Calculated properties

transition-state theory on HSE06-D3(BJ)//r2SCAN+rVV10 predicts that the reaction O-H* + HfCp2Cl2 → O-Hf(C5H5)Cl2* + CpH (HfCp2Cl2 = dichlorobis(cyclopentadienyl)hafnium) on amorphous Ta2O5 with 4.7 OH/nm² (lateral cell area 1.27 nm², under 10 Pa of gas) (remark: r2SCAN+rVV10 missed its lab check on sticking probabilities; one patch of a glass that a learned potential made; the slab has a lower form; with estimated vibrations) has a lg(r_net / s⁻¹) per site, competing pathways excluded, T = 150 °C of -2.5, a lg(r_net / s⁻¹) per site, competing pathways excluded, T = 250 °C of 0.3, a lg(r_net / s⁻¹) per site, competing pathways excluded, T = 350 °C of 1.1 and a lg(r_net / s⁻¹) per site, competing pathways excluded, T = 450 °C of 0.6.

RPBE on rescaled rev-vdW-DF2 geometries predicts that a single iodine atom substituted into the rhodium lattice 5.2 Å beneath the (110) face (remark: the same calculation in rev-vdW-DF2 missed its lab check on pure metals) has a formation energy of substitutional I on the Rh site relative to HI(g) − 1/2 H2(g) and Rh(s) of 2.76 eV.

transition-state theory on r2SCAN+rVV10 (no better than guessing on published processes) gives the initial uptake of tetrakis(dimethylamido)zirconium after the inhibitor bis(dimethylamino)dimethylsilane (100 Pa; a full layer wherever it stays) on bare TiN(100) versus hydroxylated monoclinic ZrO2(-111), with 4.5 bridging OH per nm² (precursor at 10 Pa) (remark: this method missed its lab check on sticking probabilities; first steps on ideal surfaces, not a film's selectivity; this approach missed its lab check on selectivity; uptake on TiN(100) is rough; uptake on ZrO2 may be too low) a log10 of the uptake rate on TiN(100) over that on ZrO2 at 150 °C of 16.8 and a log10 of the uptake rate on TiN(100) over that on ZrO2 at 250 °C of 12.8.

r2SCAN+rVV10 gives Mo(CO)6 adsorbed on a full inhibitor layer of acetylacetone (enol) (bound by Hacac + OH* → C5H7O2* + H2O; 3.6 per nm²), less one molecule per cell, on amorphous Al2O3 with 7.2 OH/nm² (A = 1.11 nm² per cell) (remark: one patch of a glass that a learned potential made; the slab has a lower form) a closest O···H contact, O of the molecule to H of the surface of 2.14 Å, a height of the precursor's Mo relative to the undisturbed layer's topmost non-H atom of 1.4 Å and a net molecular charge in the adsorbed state (Bader partitioning) of -0.02 e.

r2SCAN+rVV10 predicts that an unsupported 5-cation-layer HfO2 (-111) slab cleaved from the monoclinic P21/c phase (H2O adsorbed on both faces, 5 per 44 Å² on each) (remark: not checked against measurements) has an interlayer spacing between cation layers 1 and 2 (numbered from the surface, averaged over both faces) of 3.131 Å and an interlayer spacing between cation layers 2 and 3 (numbered from the surface, averaged over both faces) of 3.139 Å.

rev-vdW-DF2 predicts that a chemisorbed O atom on acac-modified Ir(111) (ligand density 3.1 nm⁻²) (1.61 nm² cell, acac: acetylacetonate) (remark: the layer rearranges into a lower form than its reference; the search may have missed a lower arrangement of the layer) has a nearest surface Ir distance from adsorbate O of 2.04 Å.

LAK + defect scattering theory predicts that off-center H on Ni's site in orthorhombic NiSi [Pnma, #62] (remark: not checked against measurements) has an orientationally averaged specific residual resistivity (dilute limit) of 14.9 μΩ cm per at.%.

LAK predicts that oxygen vacancy in Pt(111)/a-HfO2/Pt(111) stack (4-fold Hf-coordinated site in a-HfO2, 3.7 Å from the electrode's outermost plane at interface 2, 9.9×10¹³ cm⁻²) (remark: one site in one model; includes another atom's leaving its site; includes a wider rearrangement of the stack; another form of the defect shifts it differently; run without spin; only its sign was checked against measurements) has a change in n-type Schottky barrier height, ΔSBH_n (positive with rising EWF) of -1.02 eV.